First-principles data

1. amorphous HfO2 with 6.7 OH/nm², reaction C4H11O3Si* + H2O → Si(nBu)(OH)3 + OH* at a full inhibitor layer of butyltrihydroxysilane (bound by Si(nBu)(OH)3 + OH* → SiC4H11O3* + H2O; 4.2 per nm²), 1.19 nm² slab cell, gas phase at 10 Pa: transition-state theory on optB88-vdW//r2SCAN+rVV10 (remark: r2SCAN+rVV10 missed its lab check on layers' densities and losses; a higher saddle may lie on the way; a lower path may exist; one patch of a glass that a learned potential made; the reference surface relaxed to a lower form) Arrhenius activation energy of the reaction from the adsorbed state at 250 °C 0.95 eV, common logarithm of the forward reaction rate coefficient (per second, from the adsorbed state) at 250 °C 3.2, lg(k_rev/s⁻¹), T = 250 °C 9.3, log10 of the fraction of impinging molecules that react at 250 °C -7.7
2. bare Cu(111) surface, reaction Ru(EtCp)2 → C14H17Ru* + H* (by C-H scission; Ru(EtCp)2 = bis(ethylcyclopentadienyl)ruthenium) at a full inhibitor layer of (dimethylamino)dimethyl(octyl)silane (bound by SiMe2(nOct)(NMe2) → SiC12H28N* + ½ H2; 1.3 per nm²), 1.48 nm² periodic slab model: optB88-vdW//r2SCAN+rVV10 (remark: not checked against measurements; an unconfirmed saddle; the inhibitors move aside, over an unknown barrier) transition-state energy relative to the separated reactants 0.96 eV, ΔE‡ (from the adsorbed state) 1.93 eV, change in transition-state energy due to the inhibitor (inhibited − uninhibited, most favorable site on each) 0.78 eV